DFT results

r2SCAN+D3(BJ) run on SrO4Cl2 (Ccce), isolated sheet, 1 layer finished: cleavage energy = 0.29 J/m²
rVV10 run on PtTeCl2 (P-1), isolated sheet, 4 layers finished: cleavage energy = 0.43 J/m²
r2SCAN+D3(BJ) run on CdAlCl4 (P-1), sheet, 2 layers finished: cleavage energy = 0.17 J/m²
rVV10 run on MgCd2Cl6 (C2/m), isolated sheet, 1 layer finished: cleavage energy = 0.23 J/m²